DFT results

- YCrO3(110) covered by Si2N2O(110): r2SCAN+rVV10 with HSE06 band edges VBO (Si2N2O relative to YCrO3) 0.352 eV, CBO (Si2N2O relative to YCrO3) 2.57 eV
- Zn2V2O7(021) covered by Ti2AlN(0001): r2SCAN+rVV10 minimum distance across the interface d_min 2.00 Å, interfacial dipole energy -0.727 eV